rock salt AlN with Ca on 12.5% of the cation sites and compensating vacancies on 4.17% of the N sites, stress-free, one quasi-random Al42Ca6N46 cell by HSE06 on r²SCAN+rVV10 geometries (remark: the same calculation in r2SCAN+rVV10 missed its lab check) → energy relative to the wurtzite-type (B4) structure 296.4 meV per formula unit
lithium and zirconium co-doped GaN, hexagonal BN-like polymorph with planarity enforced, 8.33% and 16.7% of cation sites respectively, zero pressure, one Ga$_{36}$Zr$_8$Li$_4$N$_{48}$ SQS by r2SCAN meta-GGA (remark: not checked against measurements) → energy relative to the wurtzite-type (B4) structure 269.8 meV per formula unit
planar-constrained hexagonal h-ZnO with 41.7% of the cations replaced by Ca, zero pressure, one Zn$_{28}$Ca$_{20}$O$_{48}$ SQS by HSE06 on r²SCAN+rVV10 geometries (remark: not checked against measurements) → energy relative to the wurtzite-type (B4) structure 40.2 meV per formula unit
layered hexagonal (held flat) AlN with Be on 12.5% of the cation sites and Zr on 12.5% of the cation sites, stress-free, one quasi-random Al36Be6Zr6N48 cell by HSE06 on r²SCAN+rVV10 geometries (remark: not checked against measurements) → energy relative to the wurtzite-type (B4) structure 167.2 meV per formula unit
zb-BeO:Zn with Zn on 33.3% of cation sites, zero pressure, one Be$_{32}$Zn$_{16}$O$_{48}$ SQS by r2SCAN meta-GGA (remark: not checked against measurements) → energy relative to the wurtzite-type (B4) structure 0.3 meV per formula unit
Be-Si codoped zincblende GaN with 4.17% and 4.17% of the cations replaced, respectively, zero pressure, one Ga$_{44}$Be$_2$Si$_2$N$_{48}$ SQS by r²SCAN+rVV10 (remark: not checked against measurements) → energy relative to the wurtzite-type (B4) structure 17.3 meV per formula unit
zinc-blende AlN co-doped with 8.33% Ti on the cation sublattice and 8.33% C on the anion sublattice, zero pressure, one Al$_{44}$Ti$_4$C$_4$N$_{44}$ SQS by GGA-PBEsol (remark: not checked against measurements) → energy relative to the wurtzite-type (B4) structure 45.9 meV per formula unit
Mg-Mo codoped zincblende GaN with 6.25% and 2.08% of the cations replaced, respectively, zero pressure, one Ga$_{44}$Mg$_3$MoN$_{48}$ SQS by r²SCAN+rVV10 (remark: not checked against measurements) → energy relative to the wurtzite-type (B4) structure 8.4 meV per formula unit
zinc blende AlN with Mg on 25% of the cation sites and Ge on 25% of the cation sites, stress-free, one quasi-random Al24Mg12Ge12N48 cell by r²SCAN+rVV10 (remark: not checked against measurements) → energy relative to the wurtzite-type (B4) structure 41.2 meV per formula unit
Be-Hf codoped zincblende GaN with 4.17% and 4.17% of the cations replaced, respectively, zero pressure, one Ga$_{44}$Be$_2$Hf$_2$N$_{48}$ SQS by r²SCAN+rVV10 (remark: not checked against measurements) → energy relative to the wurtzite-type (B4) structure 24.9 meV per formula unit
vacancy-compensated layered hexagonal ZnO (buckling fixed at zero, 4.17 cation% Li, 2.08% of O sites vacant), zero pressure, one Zn$_{46}$Li$_2$O$_{47}$ SQS by r2SCAN meta-GGA (remark: not checked against measurements) → energy relative to the wurtzite-type (B4) structure 98.1 meV per formula unit
Li-Si codoped zincblende GaN with 12.5% and 25% of the cations replaced, respectively, zero pressure, one Ga$_{30}$Si$_{12}$Li$_6$N$_{48}$ SQS by GGA-PBEsol (remark: not checked against measurements) → energy relative to the wurtzite-type (B4) structure 40.5 meV per formula unit
lanthanum-doped, cation-deficient Zn$_{0.67}$Mg$_{0.33}$O, hexagonal BN-like polymorph with planarity enforced, 8.33% dopant and 4.17% compensating vacancies on cation sites, zero pressure, one Zn$_{26}$Mg$_{16}$La$_4$O$_{48}$ SQS by HSE06 on r²SCAN+rVV10 geometries (remark: not checked against measurements) → energy relative to the wurtzite-type (B4) structure 85.6 meV per formula unit
NaCl-type Zn$_{0.67}$Mg$_{0.33}$O with Zr on 2.08% of cation sites, compensated by 2.08% cation-site vacancies, zero pressure, one Zn$_{30}$Mg$_{16}$ZrO$_{48}$ SQS by HSE06 on r²SCAN+rVV10 geometries (remark: the same calculation in r2SCAN+rVV10 missed its lab check) → energy relative to the wurtzite-type (B4) structure 79.1 meV per formula unit
ZnO with 2.08% of anion sites occupied by S, in the layered hexagonal form held flat, no applied stress or strain, modeled with a Zn$_{48}$O$_{47}$S cell by r²SCAN+rVV10 (remark: not checked against measurements) → energy relative to the wurtzite-type (B4) structure 116.3 meV per formula unit
zinc blende AlN with In on 12.5% of the cation sites and Gd on 12.5% of the cation sites, stress-free, one quasi-random Al36In6Gd6N48 cell by r²SCAN+rVV10 (remark: not checked against measurements) → energy relative to the wurtzite-type (B4) structure 54.7 meV per formula unit
strontium and zirconium co-doped GaN, hexagonal BN-like polymorph with planarity enforced, 12.5% and 12.5% of cation sites respectively, zero pressure, one Ga$_{36}$Sr$_6$Zr$_6$N$_{48}$ SQS by r2SCAN meta-GGA (remark: not checked against measurements) → energy relative to the wurtzite-type (B4) structure 332.9 meV per formula unit
In-Y codoped zincblende AlN with 16.7% and 16.7% of the cations replaced, respectively, zero pressure, one Al$_{32}$In$_8$Y$_8$N$_{48}$ SQS by HSE06 on r²SCAN+rVV10 geometries (remark: not checked against measurements) → energy relative to the wurtzite-type (B4) structure 52.9 meV per formula unit
calcium and tin co-doped GaN, hexagonal BN-like polymorph with planarity enforced, 8.33% and 8.33% of cation sites respectively, zero pressure, one Ga$_{40}$Ca$_4$Sn$_4$N$_{48}$ SQS by DFT-LDA (remark: not checked against measurements) → energy relative to the wurtzite-type (B4) structure 378.9 meV per formula unit
zinc blende ZnO doped with In on 8.33% of cation sites, charge-compensated by cation vacancies on 4.17% of cation sites, zero pressure, one Zn$_{42}$In$_4$O$_{48}$ SQS by GGA-PBEsol (remark: not checked against measurements) → energy relative to the wurtzite-type (B4) structure 12.8 meV per formula unit
Li-P codoped zincblende AlN with 4.17% and 4.17% of the cations replaced, respectively, zero pressure, one Al$_{44}$Li$_2$P$_2$N$_{48}$ SQS by GGA-PBEsol (remark: not checked against measurements) → energy relative to the wurtzite-type (B4) structure 71.1 meV per formula unit
cubic (B1) Al$_{0.67}$Sc$_{0.33}$N with 4.17% cation-site Hf and 4.17% anion-site C substitution, zero pressure, one Al$_{30}$Sc$_{16}$Hf$_2$C$_2$N$_{46}$ SQS by r²SCAN+rVV10 (remark: this method missed its lab check) → energy relative to the wurtzite-type (B4) structure 100.6 meV per formula unit
Zn-Mo codoped zincblende GaN with 37.5% and 12.5% of the cations replaced, respectively, zero pressure, one Ga$_{24}$Zn$_{18}$Mo$_6$N$_{48}$ SQS by r2SCAN meta-GGA (remark: not checked against measurements; a structure wasn't relaxed in its final electronic state; a structure has almost no gap, so the k-mesh may be too coarse; sensitive to the k-mesh or electronic state) → energy relative to the wurtzite-type (B4) structure -42.7 meV per formula unit
zinc-blende-phase Al$_{0.75}$Sc$_{0.25}$N alloyed with P on 2.08% of the anion sublattice, zero pressure, one Al$_{36}$Sc$_{12}$PN$_{47}$ SQS by r²SCAN+rVV10 (remark: not checked against measurements) → energy relative to the wurtzite-type (B4) structure 99.6 meV per formula unit
NaCl-type ZnO with Si on 4.17% of cation sites, compensated by 4.17% cation-site vacancies, zero pressure, one Zn$_{44}$Si$_2$O$_{48}$ SQS by r²SCAN+rVV10 (remark: this method missed its lab check) → energy relative to the wurtzite-type (B4) structure 113.9 meV per formula unit
(Zn, Ge)-codoped AlN in the rocksalt structure (8.33% and 8.33% of cation sites, respectively), zero pressure, one Al$_{40}$Zn$_4$Ge$_4$N$_{48}$ SQS by GGA-PBEsol (remark: the same calculation in r2SCAN+rVV10 missed its lab check) → energy relative to the wurtzite-type (B4) structure 308.8 meV per formula unit